(32-52) twin grain boundary in hcp ruthenium | PBEsol + Landauer transport (remark: the same calculation in r2SCAN missed its lab check) | Sharvin-corrected specific resistance: 0.735 fΩ m² | mean electron reflectance: 53.0 % | Landauer conductance per unit cross-sectional area: 0.7200 ×10¹⁵ S/m²
Σ17(530) coincidence site lattice boundary between fcc copper grains tilted symmetrically about [001] | LAK + Landauer transport (remark: the same calculation in r2SCAN missed its lab check) | Sharvin-corrected specific resistance: 0.141 fΩ m² | mean electron reflectance: 14.0 % | Landauer conductance per unit cross-sectional area: 0.9964 ×10¹⁵ S/m²
bcc Mo(110) / 4 atomic planes of fcc Al(111) / bcc Mo(110) junction, bottom-up layer order, up to 2.8% applied strain, close-packed rows parallel | LAK + Landauer transport (remark: the same calculation in r2SCAN missed its lab check on sharp joins of pure metals; an idealized interface; a layer is distorted or partly rebuilt) | Sharvin-corrected specific resistance: 1.47 fΩ m² | mean electron reflectance: 61.9 % | Landauer conductance per unit cross-sectional area: 0.4218 ×10¹⁵ S/m²
fcc-Ir(111)/hcp-Ti(0001)/fcc-Ir(111) with a 4-atomic-layer Ti film, stack listed bottom to top, 16:13:16 surface unit cells, maximum strain 1.8%, twist between close-packed rows of successive crystals 14° then 14°, leads twinned | LAK + Landauer transport (remark: the same calculation in r2SCAN missed its lab check on sharp joins of pure metals; an idealized interface) | Sharvin-corrected specific resistance: 2.78 fΩ m² | mean electron reflectance: 83.9 % | Landauer conductance per unit cross-sectional area: 0.3014 ×10¹⁵ S/m²
Ni_Al at the asymmetric Σ75 (3 -4 0)/(2 -11 10) GB (θ = 52.2°) in CsCl-structured NiAl, lowest-energy configuration found, 1.63 antisites/nm² | PBEsol + Landauer transport (remark: the same calculation in r2SCAN missed its lab check on pure metals' clean boundaries; may depend on the cell's size; may not be converged) | Sharvin-corrected specific resistance: 0.709 fΩ m² | mean electron reflectance with the (3 -4 0) grain as the incident side: 42.1 % | mean electron reflectance with the (2 -11 10) grain as the incident side: 42.5 % | Landauer conductance per unit cross-sectional area: 0.5965 ×10¹⁵ S/m²
the fcc Ir(111) / CsCl-type NiAl(110) junction, listed from the bottom up, matched at 13:7 surface cells, strained by up to 1.4%, close-packed rows parallel | PBEsol + Landauer transport (remark: the same calculation in r2SCAN missed its lab check on sharp joins of pure metals; an idealized interface) | Sharvin-corrected specific resistance: 0.742 fΩ m² | R̄ (incident from bottom Ir): 65.1 % | R̄ (incident from the upper NiAl): 34.8 % | Landauer conductance per unit cross-sectional area: 0.6727 ×10¹⁵ S/m²
(-9 16 -7)/(-1 1 0) asymmetric tilt grain boundary with a 25.9° misorientation about [111] in fcc Rh | r2SCAN + Landauer transport (remark: this method missed its lab check) | Sharvin-corrected specific resistance: 0.425 fΩ m² | mean electron reflectance with the (-9 16 -7) grain as the incident side: 49.3 % | mean electron reflectance with the (-1 1 0) grain as the incident side: 49.9 % | Landauer conductance per unit cross-sectional area: 1.168 ×10¹⁵ S/m²
Σ21 (4-21)[11-2] symmetric tilt grain boundary in bcc Mo | r2SCAN + Landauer transport (remark: this method missed its lab check; may not be converged) | Sharvin-corrected specific resistance: 0.964 fΩ m² | mean electron reflectance: 53.8 % | Landauer conductance per unit cross-sectional area: 0.5581 ×10¹⁵ S/m²
bcc Mo(110) / 7.5 C atoms per nm² / CsCl-type NiAl(110) junction, layers listed bottom to top, 9:6 commensurate supercell, up to 2.5% strain, close-packed directions misaligned by 16° between successive crystals | PBEsol + Landauer transport (remark: the same calculation in r2SCAN missed its lab check on sharp joins of pure metals; an idealized interface) | Sharvin-corrected specific resistance: 1.34 fΩ m² | R̄ (incident from bottom Mo): 61.5 % | R̄ (incident from the upper NiAl): 58.0 % | Landauer conductance per unit cross-sectional area: 0.4455 ×10¹⁵ S/m²
Σ3 (552)/(112)[1-10] asymmetric tilt grain boundary of CsCl-structured IrAl | LAK + Landauer transport (remark: the same calculation in r2SCAN missed its lab check on pure metals' clean boundaries; may not be converged) | Sharvin-corrected specific resistance: 8.81 fΩ m² | mean electron reflectance: 71.3 % | Landauer conductance per unit cross-sectional area: 0.08097 ×10¹⁵ S/m²
Σ31 (651)[-111] symmetric tilt grain boundary in bcc Nb | PBEsol + Landauer transport (remark: the same calculation in r2SCAN missed its lab check; may depend on the cell's size) | Sharvin-corrected specific resistance: 0.466 fΩ m² | mean electron reflectance: 46.8 % | Landauer conductance per unit cross-sectional area: 1.005 ×10¹⁵ S/m²
Σ3 (441)/(225)[1-10] asymmetric tilt grain boundary in rock-salt TiN | LAK + Landauer transport (remark: the same calculation in r2SCAN missed its lab check on pure metals' clean boundaries) | Sharvin-corrected specific resistance: 1.14 fΩ m² | mean electron reflectance with the (441) grain as the incident side: 59.5 % | mean electron reflectance with the (225) grain as the incident side: 58.8 % | Landauer conductance per unit cross-sectional area: 0.5196 ×10¹⁵ S/m²
Σ3 [1-10] (11 11 -1)/(115) asymmetric tilt boundary in fcc iridium | r2SCAN + Landauer transport (remark: this method missed its lab check; may include another fault beside the boundary) | Sharvin-corrected specific resistance: 0.329 fΩ m² | mean electron reflectance with the (11 11 -1) grain as the incident side: 39.5 % | mean electron reflectance with the (115) grain as the incident side: 40.4 % | Landauer conductance per unit cross-sectional area: 1.213 ×10¹⁵ S/m²
complex stacking fault on (1 1 1) with displacement vector 1/6[1 1 -2] in L12 Al3Lu | r2SCAN + Landauer transport (remark: this method missed its lab check on pure metals' clean boundaries) | Sharvin-corrected specific resistance: 1.06 fΩ m² | mean electron reflectance: 36.6 % | Landauer conductance per unit cross-sectional area: 0.3445 ×10¹⁵ S/m²
the L12 Al3Sc(111) / 3.5 C atoms per nm² / L12 Al3Sc(111) junction, listed from the bottom up, close-packed rows parallel, the two leads aligned | r2SCAN + Landauer transport (remark: this method missed its lab check on sharp joins of pure metals; an idealized interface; a lower structure may exist) | Sharvin-corrected specific resistance: 1.13 fΩ m² | mean electron reflectance: 37.9 % | Landauer conductance per unit cross-sectional area: 0.3353 ×10¹⁵ S/m²
Σ35 (513)[11-2] symmetric tilt grain boundary in rock-salt ZrN | LAK + Landauer transport (remark: the same calculation in r2SCAN missed its lab check on pure metals' clean boundaries) | Sharvin-corrected specific resistance: 0.765 fΩ m² | mean electron reflectance: 46.3 % | Landauer conductance per unit cross-sectional area: 0.6053 ×10¹⁵ S/m²